At the G0W0 from HSE06 level, Cd$_2$ZnSe$_2$S (No. 36) shows a minimum direct energy gap E$_g$ from HSE06-based G₀W₀ of 2.48 eV and a G0W0 offset of the lowest direct gap above the band gap (HSE06 starting point) of 0.00 eV. According to G0W0 from HSE06, ZnAlSbTe (No. 25) has a minimum direct energy gap E$_g$ from HSE06-based G₀W₀ of 1.91 eV and a G0W0 offset of the lowest direct gap above the band gap (HSE06 starting point) of 0.19 eV. At the G0W0 from HSE06 level, Ta$_3$NbV$_4$O$_{20}$ (No. 6) shows a minimum direct energy gap E$_g$ from HSE06-based G₀W₀ of 4.19 eV and a G0W0 offset of the lowest direct gap above the band gap (HSE06 starting point) of 0.04 eV. According to G0W0 from HSE06, Rb$_2$Ge$_2$Se$_5$ (No. 15) has a minimum direct energy gap E$_g$ from HSE06-based G₀W₀ of 3.47 eV and a G0W0 offset of the lowest direct gap above the band gap (HSE06 starting point) of 0.02 eV. According to G0W0 from HSE06, BaHgS$_2$ (No. 26) has a minimum direct energy gap E$_g$ from HSE06-based G₀W₀ of 2.48 eV and a G0W0 offset of the lowest direct gap above the band gap (HSE06 starting point) of 0.05 eV. At the G0W0 from HSE06 level, BaW$_2$TeO$_9$ (No. 4) shows a minimum direct energy gap E$_g$ from HSE06-based G₀W₀ of 5.73 eV and a G0W0 offset of the lowest direct gap above the band gap (HSE06 starting point) of 0.14 eV. According to G0W0 from HSE06, Ga4SnSb2Se (I-42m) has a minimum direct energy gap E$_g$ from HSE06-based G₀W₀ of 0.79 eV and a G0W0 offset of the lowest direct gap above the band gap (HSE06 starting point) of 0.00 eV. According to G0W0 from HSE06, LiLa$_4$CuO$_8$ (No. 65) has a minimum direct energy gap E$_g$ from HSE06-based G₀W₀ of 3.55 eV and a G0W0 offset of the lowest direct gap above the band gap (HSE06 starting point) of 0.13 eV. According to G0W0 from HSE06, MgCN$_2$ (No. 166) has a minimum direct energy gap E$_g$ from HSE06-based G₀W₀ of 7.38 eV and a G0W0 offset of the lowest direct gap above the band gap (HSE06 starting point) of 0.42 eV. According to G0W0 from HSE06, RbCu$_2$Br$_3$ (No. 63) has a minimum direct energy gap E$_g$ from HSE06-based G₀W₀ of 3.79 eV and a G0W0 offset of the lowest direct gap above the band gap (HSE06 starting point) of 0.05 eV. In experiments on ZnSe0.5Te0.5 (alloy, F-43m), the band gap is 2.3 eV. At the G0W0 from HSE06 level, Zn$_2$TeSe (No. 115) shows a minimum direct energy gap E$_g$ from HSE06-based G₀W₀ of 2.44 eV and a G0W0 offset of the lowest direct gap above the band gap (HSE06 starting point) of 0.00 eV. At the G0W0 from HSE06 level, CsBa$_2$Al$_2$F$_{11}$ (No. 139) shows a minimum direct energy gap E$_g$ from HSE06-based G₀W₀ of 12.44 eV and a G0W0 offset of the lowest direct gap above the band gap (HSE06 starting point) of 0.11 eV. At the G0W0 from HSE06 level, ZnInPSe (R3m) shows a minimum direct energy gap E$_g$ from HSE06-based G₀W₀ of 2.07 eV and a G0W0 offset of the lowest direct gap above the band gap (HSE06 starting point) of 0.00 eV. According to G0W0 from HSE06, ZnInAsTe (No. 160) has a minimum direct energy gap E$_g$ from HSE06-based G₀W₀ of 1.31 eV and a G0W0 offset of the lowest direct gap above the band gap (HSE06 starting point) of 0.00 eV. According to G0W0 from HSE06, In$_5$P$_3$S$_3$ (No. 25) has a minimum direct energy gap E$_g$ from HSE06-based G₀W₀ of 2.05 eV and a G0W0 offset of the lowest direct gap above the band gap (HSE06 starting point) of 0.00 eV. At the G0W0 from HSE06 level, Sn$_5$S$_6$ (No. 2) (start: HSE06) shows a minimum direct energy gap E$_g$ from HSE06-based G₀W₀ of 1.71 eV and a G0W0 offset of the lowest direct gap above the band gap (HSE06 starting point) of 0.23 eV.